First-principles data

1. Ru$_2$CoCu [R-3m]: r²SCAN volumetric mass density 10.71 g/cm^3, average distance from each atom to its closest neighbor 2.575 Å, lattice parameter along the a axis 2.619 Å, cell length c 25.44 Å, ⟨d⟩ from the Co site to its 12 NNs 2.590 Å